Simulation summary

cubic In2O3, indium vacancy, charge 0, spin 1/2, on the In site with 6 O at a mean 2.19 Å, about C2 symmetry, nucleus: In with 6 O at 2.07 to 2.28 Å, 4.43 Å from the atom with the most spin, mean of 2 alike
functional: HSE06 hybrid DFT
quadrupole coupling eQVzz/h of ¹¹⁵In: 172 MHz
field-gradient asymmetry η: 0.69
net spin on the atom (in its Voronoi cell): 0.000 electrons

gas-phase reaction Pd(PF3)3 → Pd(PF3)2 + PF3
functional: PBE0-D3(BJ)
Pd-P distance to the leaving ligand in the reactant: 2.248 Å
total Wiberg-Mayer bond order to the leaving ligand: 0.54
relaxed force constant of the bond that breaks: 145 N/m
Bader charge on the leaving ligand in the reactant: 0.05 e
electronic dissociation energy to unrelaxed fragments: 130 kJ/mol

gas-phase dissociative electron attachment e⁻ + SnCp(OH) → SnCp + OH⁻
functional: ωB97M-V//ωB97X-D3(BJ)
remark: not checked against measurements
thermochemical threshold energy at 0 K: 2.32 eV

(110)-oriented tungsten with 1.2 × 10¹⁴ oxygen atoms/cm² added to its bare surface, recoil ejection of O from the surface, kick along the outward normal to the O atom, which has 3 O-W bonds to the surface and is outermost, 0.85 nm² cell at 0 K
functional: r2SCAN+rVV10 on r2SCAN geometries
remark: the same calculation in r2SCAN missed its lab check on differences between elements' cohesive energies
frozen-atom removal energy (to take neutral O far away with every atom frozen): 7.44 eV